DFT results

Compound & Symmetry & Functional & Remark & Formation energy [eV/atom] \\
\hline
S7SeSn4 & P3m1 & DFT (PBEsol) & doubtful: it includes the strain energy of another functional's geometry & -0.43 \\
rhombohedral β-CCuNS & - & MACE-MPA-0 (machine-learned potential) & - & 0.08 \\
GaNaS2 & I4/mcm & PET-OMat-S (machine-learned potential) & - & -0.92 \\
Ga2LuO6Sc & P-3m1 & revPBE & doubtful: it includes the strain energy of another functional's geometry & -2.45 \\
Zr2Ta5C7 & C2/m & DFT (PBEsol) & - & -0.78 \\
S3TeVW & Pmn2_1 & PBE+D3(BJ) & - & -0.74 \\
N2TiZr & C2/m & r2SCAN meta-GGA & doubtful: it includes the strain energy of another functional's geometry & -1.91 \\
InBN2 & P-6m2 & rev-vdW-DF2 & - & 1.10 \\